Simulation summary

ordered Ba0.25Ca0.75FCl (space group I4mm, no. 107) / WC / mixing enthalpy with respect to P4/nmm CaFCl and P4/nmm BaFCl: 39.52 meV/atom